Q: What does DFT-r2SCAN give for La3BeCrS7 (space group P6_3)?
A: The formation energy per atom is -1.98 eV atom⁻¹.

Q: What does r2SCAN+U give for Mn3(AsO4)2 (space group P21/c)?
A: The formation energy per atom is -1.81 eV atom⁻¹.
Experimentally, Mn3(AsO4)2 (phase not stated) has a formation enthalpy of -2366.3 kJ/mol (single crystal, 298.15 K).

Task: estimate the rev-vdW-DF2 result for Sb2AsS2 (space group C2/m).
Answer: formation energy per atom -0.21 eV atom⁻¹

Q: What does r2SCAN+rVV10 give for (NH4)4(CO3)(HCO3)2·H2O (space group Fmm2)?
A: The formation energy per atom is -0.92 eV atom⁻¹.

Task: estimate the DFT-r2SCAN result for KCaAsO4 (space group Cmcm).
Answer: formation energy per atom -2.27 eV atom⁻¹

Q: What does r2SCAN+rVV10 give for ScIn3S6 (space group I41/amd)?
A: The formation energy per atom is -1.11 eV atom⁻¹.

Task: estimate the DFT-HSE06 result for ScAlO3 (space group Pm-3m).
Answer: formation energy per atom -2.98 eV atom⁻¹

Task: estimate the DFT-r2SCAN result for LuPdGa (space group P-62m).
Answer: formation energy per atom -0.90 eV atom⁻¹